Computed values

Within PBEsol, Al2InAs2Sb in Pm (constrained to the GaAl2As2Sb lattice) (remark: without LO-TO splitting) is found to have a highest Γ-point phonon frequency of 382 cm⁻¹.